At the DFT (PBEsol) level, a lead substitutional on tin (Pb(Sn)) in AgSn2 (I4/mmm) (1 in 18) (remark: doubtful: it relaxed to a cell whose proportions differ from the given one's by over 8%) shows a density of states within about 0.4 eV of the Fermi level of 0.392 states/eV per atom.

At the DFT (r2SCAN) level, a cobalt substitutional on copper (Co(Cu)) in MgHfCu4 (F-43m) (1 in 16) shows a substitution energy of 0.37 eV.

At the DFT (LDA) level, Sn substituting for As (site 2 of 5) in In4Al3P2As5 (P1) (1 in 10) (remark: doubtful: it includes the strain energy of another functional's geometry) shows a substitution energy of 1.49 eV.

At the DD-RSH-CAM level, Hg6SSe5 (C2) shows a calculated widest gap near the Fermi level of 1.653 eV and a calculated gap between filled and empty levels of 1.653 eV.

At the hybrid DFT (HSE06) level, Hg2Zn3S4Se(100) (I-4m2) (5.9 Å film) shows an electron affinity of 3.90 eV.

According to BEEF-vdW, a tin substitutional on indium (Sn(In)) in Pd4In3 (R-3) (1 in 12) has a density of states within about 0.4 eV of the Fermi level of 0.348 states/eV per atom.

According to r2SCAN+rVV10, CdI2-type tin diselenide has a lattice constant a of 3.830 Å and a lattice constant c of 6.233 Å. In the lab, it shows a = 3.811 Å (CdI2 type (C6)).

According to r2SCAN+rVV10, the (10-10) surface of CoPtF6 (R-3) (7.2 Å film) has a largest spin moment on one atom of 2.947 μB.

At the DFT (PBEsol) level, Zr5VRu4 (P4/mmm) (remark: not the ground state; doubtful) shows a lattice constant a of 3.225 Å, a lattice constant c of 16.35 Å, a density of 8.902 g/cm³, a mean distance to the nearest neighbour of 2.797 Å and a shortest distance between two atoms of 2.782 Å.

At the MACE-MPA-0 (machine-learned potential) level, the (110) surface of Ba2Ta2O7 (C2/m) (6.2 Å film) shows a surface energy of 0.50 J/m2.

At the DFT (r2SCAN) level, a neutral ytterbium monovacancy (V(Yb)) in delafossite YbAgO2 (28-atom cell, from the pure elements) (remark: doubtful) shows a defect formation energy of 10.84 eV.

According to DFT (r2SCAN), Cl substituting for Se (next to 1 Si and 1 Sn) in SnGe2SiSe8 (P2) (1 in 16) has a substitution energy of -0.10 eV.

According to DD-RSH-CAM, a mercury substitutional on aluminum (Hg(Al)) in AgAlSSe (I212121) (1 in 8) (remark: doubtful: a hybrid seldom loses a moment, so this one has probably kept a false state from its start) has a calculated gap between filled and empty levels of 0.000 eV, a net spin moment of the cell of 0.000 μB and a largest spin moment on one atom of 0.135 μB.

At the DFT (PBEsol) level, a (110) thin film of Zr4NbPd3 (about 7 Å thick, with Ni for the outermost Pd) shows a density of states within about 0.2 eV of the Fermi level of 1.430 states/eV per atom.

According to optPBE-vdW, ZrCo2P2 (Fmmm) has a calculated band gap of 0.00 eV.

At the hybrid DFT (HSE06) level, a neutral rhodium self-interstitial (Rh(i)) in La2RhGe (Amm2) (24-atom cell) shows a density of states within about 0.4 eV of the Fermi level of 0.552 states/eV per atom.

At the DFT (PBEsol) level, an antimony substitutional on germanium (Sb(Ge)) in C11b molybdenum digermanide (1 in 18) shows a density of states within about 0.4 eV of the Fermi level of 0.262 states/eV per atom.

According to N12, a neutral sulfur monovacancy (V(S)) (site 3 of 3) in BaSbGaS4 (P21/m) (28-atom cell, from the pure elements) (remark: doubtful: it includes the strain energy of another functional's geometry) has a defect formation energy of 1.52 eV.

At the DFT (r2SCAN) level, a neutral Cl interstitial in CsCaMnCl6 (C2) (27-atom cell) shows a net spin moment of the cell of 11 μB and a largest spin moment on one atom of 3.745 μB.

At the HSE12 level, the (10-10) surface of Zn3SeTe2 (P63mc) (3.6 Å film) shows a calculated band gap of 3.14 eV.

At the DFT (PBEsol) level, a neutral yttrium monovacancy (V(Y)) (14-fold site) in Y4AuAl3 (P4/mmm) (32-atom cell) shows a density of states within about 0.4 eV of the Fermi level of 0.565 states/eV per atom.

At the DFT (PBEsol) level, Ni2P2O7 (C2/m) (remark: not the ground state) shows a largest spin moment on one atom of 1.630 μB.

According to r2SCAN+rVV10, a bismuth substitutional on tellurium (Bi(Te)) (site 3 of 4) in TaMo3S4Te4 (Pm) (1 in 8) has a substitution energy of 1.14 eV.

At the DFT (r2SCAN) level, the (010) surface of Zr3Zn4In2 (C2/m) (8.8 Å film) shows a calculated band gap of 0.00 eV.